{"compound": "clean Si(001)-2×1, with its top three layers of Ge", "system": "reaction SiH2Cl2(g) → SiHCl2* + H* (dissociative adsorption) at the two atoms of one dimer (bare Ge and bare Ge), 2.36 nm² cell", "method": "r2SCAN+rVV10", "product-state bond length of the newly formed Si–Ge bond [Å]": 2.35, "product-state bond length of the newly formed H–Ge bond [Å]": 1.54}